First-principles data

Crystal & Symmetry & System & Functional & Mean isomer shift against CaSnO3 or SnO2 [mm/s] \\
\hline
Ca2Cu3ZnSn4 & P-4m2 & 119Sn Mössbauer spectrum & r²SCAN & 1.88 \\
AgIn6Sn3 & P21/m & Sn-119 Mossbauer data & r²SCAN & 2.52 \\
LiInSn2Cl6 & R3 & 119Sn Mössbauer spectrum & r2SCAN+rVV10 & 3.91 \\
Pd15AuSn4 & P4/mmm & 119Sn Mössbauer spectrum & r²SCAN & 1.64 \\